formula, case, functional, relative electronic energy of the quartet state (doublet = 0) [eV]
gaseous FeCpMe(CO)2⁻, "doublet, anion of: dicarbonyl(cyclopentadienyl)(methyl)iron", PBE0-D3(BJ)//ωB97X-D3(BJ), 0.13
gaseous Fe(C6H6)(C4H6)⁺, "doublet, cation of: (benzene)(butadiene)iron", r2SCAN-D4//ωB97X-D3(BJ), 0.70